According to DFT-PBE, the scandium indium nitride Sc$_{5}$InN$_{6}$ (C2/m, No. 12) has a ΔE$_{f}$ of -1.52 eV per atom.
According to BLYP, the strontium calcium cadmium antimonide SrCaCd$_{4}$Sb$_{4}$ (C2/m, No. 12) (remark: doubtful: it includes the strain energy of another functional's geometry) has a ΔE$_{f}$ of -0.52 eV per atom.
In the lab, W2C (phase not stated) shows a formation enthalpy of -6.3 kcal/mol (298 K, combustion calorimetry). At the MACE-MPA-0 (machine-learned potential) level, W2C (Pbcn) shows a ΔE$_{f}$ of -0.07 eV per atom.
At the DFT-PBE level, intermetallic CoRh (Cmcm, No. 63) (remark: not the ground state; doubtful: it includes the strain energy of another functional's geometry) shows a ΔE$_{f}$ of 0.09 eV per atom.
According to DFT-PBE, Mg4SeTe3 (P3m1) (remark: doubtful: it includes the strain energy of another functional's geometry) has a ΔE$_{f}$ of -0.96 eV per atom.
At the DFT-PBEsol level, the zirconium tantalum niobium nitride ZrTaNb$_{2}$N$_{4}$ (P3m1, No. 156) shows a ΔE$_{f}$ of -1.44 eV per atom.
According to DFT-PBE, In2O2Te (I4/mmm) has a ΔE$_{f}$ of -0.85 eV per atom.
According to RPBE, the titanium tantalum aluminum carbide TiTaAlC (P-3m1, No. 164) (P-3m1 order with 17% unlike pairs) (remark: doubtful: it includes the strain energy of another functional's geometry) has a ΔE$_{f}$ of -0.67 eV per atom.
At the SevenNet-l3i5 (machine-learned potential) level, Ca2BiNbO6 (Pmm2) shows a ΔE$_{f}$ of -2.30 eV per atom.
According to PET-OMat-S (machine-learned potential), intermetallic Pd$_{3}$AgSn (R3m, No. 160) has a ΔE$_{f}$ of 0.00 eV per atom.
According to DFT (LDA), Sn2PbSi5 (Cmm2) (remark: doubtful: it includes the strain energy of another functional's geometry) has a ΔE$_{f}$ of 0.22 eV per atom.
At the LAK level, the bismuth niobium oxide BiNbO$_{4}$ (Cmmm, No. 65) (remark: doubtful: it includes the strain energy of another functional's geometry) shows a ΔE$_{f}$ of -2.22 eV per atom.
According to DFT (LDA), the titanium molybdenum sulfide TiMoS$_{4}$ (Cm, No. 8) has a ΔE$_{f}$ of -1.15 eV per atom.
According to DFT-PBEsol, the palladium bismuth antimonide Pd$_{2}$BiSb (P-6m2, No. 187) has a ΔE$_{f}$ of -0.38 eV per atom.
According to SevenNet-0 (machine-learned potential), the copper gallium tin oxide CuGaSn$_{2}$O$_{6}$ (R3, No. 146) has a ΔE$_{f}$ of -1.41 eV per atom.
At the PET-OMat-S+D3(BJ) (machine-learned potential) level, Mg$_{3}$SSe$_{2}$ (P-6m2, No. 187) shows a ΔE$_{f}$ of -1.31 eV per atom.
According to DFT-PBE, intermetallic Y$_{3}$VAu$_{5}$ (R-3, No. 148) has a ΔE$_{f}$ of -0.68 eV per atom.
According to DFT (r2SCAN), intermetallic Ag$_{2}$Cu$_{2}$Al (Immm, No. 71) has a ΔE$_{f}$ of 0.04 eV per atom.
Experiment gives BaSi2 (Pnma) a formation enthalpy of -36.6 kcal/mol, or -0.529 eV/atom (298 K). According to PET-OMat-S (machine-learned potential), EuGe2-type BaSi$_{2}$ has a ΔE$_{f}$ of -0.34 eV per atom.
At the WC level, the lead platinum oxide PbPt$_{2}$O$_{3}$ (Cmmm, No. 65) (remark: doubtful: it includes the strain energy of another functional's geometry) shows a ΔE$_{f}$ of -0.30 eV per atom.
At the DFT-PBEsol level, ordered Mg$_{0.625}$Zn$_{0.375}$S (R3m, No. 160) shows a ΔE$_{f}$ of -1.14 eV per atom.
Experimentally, ZnGeAs2 (I-42d) has a formation enthalpy of -73.2 kJ/mol. At the DFT-PBE level, ZnGeAs$_{2}$ (P-4m2, No. 115) shows a ΔE$_{f}$ of -0.14 eV per atom.
At the DFT-PBEsol level, the praseodymium chromium sulfide PrCrS$_{3}$ (Pm-3m, No. 221) shows a ΔE$_{f}$ of -1.14 eV per atom.
At the DFT-PBEsol level, Ti$_{3}$Hf$_{3}$C$_{4}$Si$_{2}$ (P3m1, No. 156) shows a ΔE$_{f}$ of -0.90 eV per atom.